Simulation summary

3R-silver aluminate was studied in DFT-PBEsol, where its lowest optical phonon at the zone centre (negative if imaginary) equals 98.60 cm⁻¹, its mean lattice thermal conductivity at 300 K equals 43.92 W/(m K), its lattice thermal conductivity across the c axis at 300 K equals 46.67 W/(m K), its lattice thermal conductivity along the c axis at 300 K equals 38.41 W/(m K) and its mean lattice thermal conductivity at 300 K with a single isotope of each element equals 44.44 W/(m K).
Within DFT-PBEsol, hexagonal iron germanide (ε_[1-100] = -1.2%, uniaxial) is found to have a lowest optical phonon at the zone centre (negative if imaginary) of 127.1 cm⁻¹.
HfNiSi in P4/nmm, No. 129 was studied in PET-OMat-S (machine-learned potential), where its lowest optical phonon at the zone centre (negative if imaginary) equals 105.5 cm⁻¹.
germanium disulfide (GeS2) in Ibam, No. 72 (lattice fixed to that of SiS2) was studied in PET-OMAD-S+D3(BJ) (machine-learned potential), where its lowest optical phonon at the zone centre (negative if imaginary) equals 84.50 cm⁻¹.